r²SCAN gives a Zn atom (bonded to 4 O; to 5 O without the defect; 2.61 Å from the defect) at an O vacancy holding one H (charge -1; as H on metal; the missing O was bonded to 2 Ga and 1 Zn; nearest metals Ga at 2.0 Å, Ga at 2.2 Å, In at 2.6 Å, Zn at 2.6 Å and Ga at 3.3 Å) in low-density a-InGaZnO4 model with ρ = 5.24 g·cm⁻³ (remark: not checked against measurements; a learned potential made the glass; it may ionize in a larger cell; metals trap two of the electrons, and in HSE06 such forms are almost never as stable as charge +1; without the cell's charged background, about 0.2 eV higher per unit of positive charge; with the core hole its sign may differ) an initial-state Zn 1s binding-energy shift (relative to its element's mean in the defect-free film) of 0.39 eV and an initial-state Zn 1s binding-energy shift (relative to the same atom without the defect) of 0.19 eV.
RPBE//rev-vdW-DF2 gives the reaction Ru(EtCp)(dmpd)* → Ru(cyclo[C(CHCH3)CHCHCHCH])(dmpd)* + H* on Ru(0001) precovered with 0.6 dmpd per nm² (1.59 nm² cell, dmpd: 2,4-dimethylpentadienyl) (remark: the reactant is unbound in this method, so this means little) an activation barrier from the adsorbed reactant of 0.65 eV.